Calculated properties

r²SCAN molecular dynamics predicts that the recoil ejection of WO from the surface of initially bare W(110), then modified (added O: 1.2 per nm²) (kick along the outward normal to the group WO as a whole with ligands that it shared with its neighbours, which has 10 W-W and 2 O-W bonds to the surface and whose W lies 1.16 Å below the highest atom, 0.85 nm² cell at 0 K, one trajectory after a recoil of 11.56 eV, the departing fragment being the kicked atoms with any ligands that hung on them, less any that have broken away) has a perpendicular kinetic energy of the ejecting fragment, t = 192.46 fs of 0.68 eV, a perpendicular kinetic energy of the ejecting fragment, t = 267.45 fs of 0.23 eV and a perpendicular kinetic energy of the ejecting fragment, t = 366.45 fs of 0.27 eV.

PBEsol on HSE06 geometries predicts that Na on Ga's site in zinc-blende GaAs [F-43m] (charge -1, spin 1/2, about C3v symmetry, nucleus: Ga with 4 As at 2.45 to 2.46 Å, 4.2 Å from the atom with the most spin, mean of 3 alike) (remark: the isotropic part lacks core polarization) has an isotropic hf interaction constant a of ⁶⁹Ga of -5.77 MHz and a Ga-69 dipolar hyperfine constant A_dip (A∥ = A_iso + 2A_dip) of -0.32 MHz.

HSE predicts that Pd on Si's site in 4H-SiC [P63mc] (4H polytype, charge -2, spin 1, on the hexagonal site of Si, about C3v symmetry, nucleus: Si with 4 C at 1.80 to 1.90 Å, 3.08 Å from the atom with the most spin, mean of 3 alike) (remark: the ground state is unsure; the isotropic part lacks core polarization) has a smallest-magnitude principal value of the ²⁹Si hyperfine tensor of -7.70 MHz, a ²⁹Si hyperfine parameter A_2 (principal values ordered by magnitude) of -7.80 MHz and a largest-magnitude principal component of A(²⁹Si) of -9.39 MHz.

r²SCAN ΔSCF gives the Y_{La}–Si_{La} complex in hexagonal lanthanum(III) oxide (charge +1, atom: Y with 6 O at 2.23 to 2.48 Å, part of the defect) (remark: such values missed their lab check, which had only other elements) an Y 3d XPS chemical shift vs. Y on the La site (q = 0) of 0.13 eV, an initial-state component of the Y 3d XPS chemical shift, referenced to yttrium substituting for lanthanum in the 0 charge state of 0.05 eV and a final-state screening term in ΔE_B(Y 3d) relative to Y_La(q = 0) of 0.08 eV.

harmonic transition-state theory on rev-vdW-DF2 gives HCOOH* → HCOO* + H* on Mo(321) precovered with 3.0 (CH₃)₃CN/nm² (in-plane cell area 1.67 nm²) (remark: this method missed its lab check on clean surfaces' barriers; the layer rearranges into a lower form than its reference; the layer has a lower arrangement that the search missed; counts from the reactant's rearranged layer; the search may have missed a lower arrangement of the layer) a log10 of the rate constant of the forward reaction in s⁻¹ at 200 °C of 10.6, a log10 of the rate constant of the forward reaction in s⁻¹ at 300 °C of 11.0 and a log10 of the rate constant of the forward reaction in s⁻¹ at 400 °C of 11.4.

optB86b-vdW on r²SCAN geometries predicts that vacancy-mediated migration of rhodium in TiTaN₂ [I4₁/amd] (ordered compound, not a random alloy, X_N–V_N pair (X = migrating atom)) (remark: the same calculation in r2SCAN missed its lab check; diffusion in real samples may be far faster) has an E_a for diffusion, equilibrium c_v, vs. N₂ of 4.59 eV.

HSE predicts that Ga on Al's site next to a vacancy of N in wurtzite AlN [P63mc] (charge +2, spin 1/2, about Cs symmetry, nucleus: N with 4 Al at 1.84 to 1.92 Å, 3.71 Å from the atom with the most spin, mean of 2 alike) has a principal component of A(¹⁴N) with the smallest absolute value of 3.21 MHz, a ¹⁴N principal hyperfine coupling constant (middle by magnitude) of 3.27 MHz, a largest-magnitude principal value of the ¹⁴N hyperfine tensor of 7.97 MHz and a part of the ¹⁴N hyperfine constant a_iso due to core-electron spin polarization of -1.40 MHz.

GGA-PBEsol gives a 3-atom Sn cluster on bare TaC(100) (lowest form found, unreacted with the surface) (remark: the same calculation in r2SCAN+rVV10 missed its lab check; the program warned about an electronic state) a cluster binding energy per atom with respect to atoms in vacuum (> 0 if bound) of 3.87 eV.

PBEsol on r²SCAN geometries gives one impact of a neutral 25 eV Ar atom on α-quartz SiO2(0001) with 9.7 geminal silanols per nm², after adding 2.8 HF per nm² (incident along the normal, aimed at a point 0.1 Å from the highest Si atom, on a line that passes 1.57 Å from H 1.6 Å above the top and 1.78 Å from O 1.6 Å above the top, slab at 0 K) (remark: not checked against measurements; one trajectory, not a mean) a total-energy difference, final state (relaxed slab, departed species at rest) minus initial state (undisturbed slab, free projectile) of 1.44 eV.

r²SCAN+rVV10 predicts that initially bare Si(111), with adatoms and rest atoms (2×2), after adsorbing 5.9 HBr per nm² (1.53 nm² cell) (remark: a rebuilt layer, which a real surface needn't reach; this method missed its lab check on level shifts) has a HOMO level of the slab's upper half relative to vacuum of -5.60 eV and a LUMO energy of the top half of the slab with respect to the vacuum level of -4.33 eV.

r²SCAN predicts that Al3Sc [Pm-3m] (L12 structure, in uniaxial strain normal to (100), lateral lattice held) (remark: past the first instability in r2SCAN) has a volume change at 33% tensile strain of 33.0 % and a volume change at 36% tensile strain of 36.0 %.

harmonic transition-state theory on rev-vdW-DF2 gives the formation of N(CH₃)₂* and NH₂* from (CH₃)₂NNH₂* on rhodium (111) precovered with PF₃ at an areal density of 3.0 × 10¹⁴ cm⁻² (in-plane cell area 1.01 nm²) (remark: this method missed its lab check on clean surfaces' barriers; the layer rearranges into a higher form than its reference, and a lower one may exist; may be too fast, as any rise to the separated fragments isn't counted) a log10 of the rate constant of the forward reaction in s⁻¹ at 200 °C of 7.7, a log10 of the rate constant of the forward reaction in s⁻¹ at 300 °C of 8.8 and a log10 of the rate constant of the forward reaction in s⁻¹ at 400 °C of 9.6.

HSE06 on r²SCAN geometries gives an O atom (bonded to 1 In and 2 Zn; to 2 In and 2 Zn without the defect; 2.80 Å from the defect) at an O vacancy with one H 2.7 Å away (charge -1; as H on metal; the missing O was bonded to 1 In, 1 Ga and 1 Zn; the metals nearest to the vacant site are Zn at 1.8 Å, In at 1.8 Å, In at 2.8 Å, In at 2.9 Å and Ga at 3.1 Å) in a-In–Ga–Zn–O with cation ratio In:Ga:Zn = 4:2:3 (remark: such values missed their lab check; a learned potential made the glass; metals trap two of the electrons, and in HSE06 such forms are almost never as stable as charge +1) a ¹⁷O QCC (C_Q) of -2.52 MHz.

r²SCAN with HSE06 band edges predicts that the point defect Niᵢ in rhombohedral lanthanum aluminum oxide [R3̄c] (remark: a lower state may be missing; a further charge may be stable) has a lower end of the stable charge-state range of 0.00 e.

DD-r²SCAN gives the Nb_{Hf}–La_{Hf} complex in monoclinic hafnium dioxide [P2₁/c] (lowest-energy structure taken separately for each charge) (remark: the supercell may bias an open shell's anisotropy; not checked against measurements) a lowest principal value of the defect elastic dipole, q = -1, Fermi energy at the valence-band maximum (expansion positive) of 11.3 eV, a second-largest principal value of the elastic dipole tensor P_ij at q = -1 with the Fermi level at the valence band edge (positive sign for expansion) of 17.8 eV and a highest principal component of the elastic dipole tensor, P_max (charge state -1, Fermi level at the valence band maximum, positive for expansion of the host) of 23.2 eV.

LAK on r²SCAN geometries predicts that an O atom (bonded to 3 Ga; 3.15 Å from the defect) at an O vacancy holding one H (charge -1; as H on metal; the missing O was bonded to 1 In and 2 Ga; nearest metals Ga at 1.4 Å, Ga at 1.6 Å, In at 2.4 Å, Ga at 2.8 Å and Ga at 3.4 Å) in amorphous oxide of In and Ga in the atomic ratio 1:5 (remark: such values missed their lab check; a learned potential made the glass; metals trap two of the electrons, and in HSE06 such forms are almost never as stable as charge +1) has a ¹⁷O QCC (C_Q) of 4.11 MHz.